First-principles data

At the r2SCAN+rVV10 with HSE06 band edges level, the B4C(010)/ThS2(100) interface shows a valence-band edge of the film above that of the substrate of 0.11 eV and a conduction-band edge of the film above that of the substrate of 2.24 eV.